CoSi2(111) (bare, Si-Co-Si termination), surface Si atom (bonded to 3 Co, and to N of the adsorbate; 0.2 Å above the adsorbate-free surface's top heavy atom) beside intact adsorbed Ta(NMe2)5, surface concentration Γ = 0.91 nm⁻² by r2SCAN+rVV10 (remark: at best metastable, as a reacted form is lower) -> distance from Si to its nearest bonded Co neighbour 2.30 Å, largest bonded Si–Co distance 2.37 Å, bond length between surface Si and adsorbate N 1.95 Å